Simulation summary

Formula & Space group & Case & Functional & Remark & Result \\
\hline
strontium hexafluorogermanate & Fm-3m & (110) surface plane, 8.9 Å thick film & r2SCAN+SOC & - & theoretical bandgap 5.56 eV \\
YRhZn & P-62m & (10-10) surface plane, 6.1 Å thick film & MS-PBEl & - & electron work function 3.16 eV \\
Y4ZnC2Bi & P-6m2 & - & HSE06 & doubtful: it includes the strain energy of another functional's geometry & E_f -0.50 eV atom⁻¹ \\
Ti4C2PSe & P-6m2 & neutral C monovacancy, 32-atom host supercell, chemical potentials taken from the elemental phases & r2SCAN+SOC & doubtful: it includes the strain energy of another functional's geometry & ΔE_f 2.78 eV \\